{"compound": "isolated slab with 6 metal-atom layers built from bulk ferroelectric Pca21 ZrO2 in the (001) orientation", "system": "polar axis ∥ c, per 1×2 cell of 53 Å²: 2 OH⁻ on the positive face, 2 H⁺ on the negative face, 2 Lu-for-Zr substitutions, 1 O vacancy, with Lu in the surface cation layer at the negative end of the polarization", "method": "r2SCAN on r2SCAN+rVV10 geometries", "remark": "not checked against measurements", "solution energy of Lu taking up bixbyite Lu2O3 and giving off monoclinic ZrO2 [eV per Lu]": -0.162}
{"compound": "freestanding HfO2 membrane with (001) faces and 6 cation layers, derived from the monoclinic P21/c polymorph", "system": "(2×1) surface supercell, unpassivated, 2 Lu_Hf + 1 V_O per 53 Å², dopants in the top cation layer", "method": "one-shot HSE06 on r2SCAN+rVV10 orbitals and geometries", "remark": "not checked against measurements", "solution energy of Lu taking up bixbyite Lu2O3 and giving off monoclinic HfO2 [eV per Lu]": 0.025}